First-principles data

- wurtzite ZnO in P63mc, Al on Zn's site next to a vacancy of Zn, charge +1, spin 1, about Cs symmetry, nucleus: Zn with 4 O at 1.94 to 2.00 Å, 2.0 Å from the atom with the most spin, mean of 2 alike, the higher in isotropic coupling's size of 2 such: DD-PBE0 on HSE06 geometries (remark: the isotropic part lacks core polarization) isotropic hyperfine coupling constant of ⁶⁷Zn -10.1 MHz, ⁶⁷Zn anisotropic hyperfine constant b (A∥ = a + 2b) -1.04 MHz
- InGaZnO4 (indium gallium zinc oxide) in P2/m, Al_{Ga}–Zn_{Ga} center, Ga and Zn ordered in rows, charge 0, spin 1/2, about Cs symmetry, nucleus: Zn with 4 O at 1.94 to 1.99 Å, part of the defect, 2.54 Å from the atom with the most spin: r²SCAN on HSE06 geometries (remark: the isotropic part lacks core polarization) isotropic hyperfine coupling constant of ⁶⁷Zn -18.8 MHz, ⁶⁷Zn anisotropic hyperfine constant b (A∥ = a + 2b) 3.57 MHz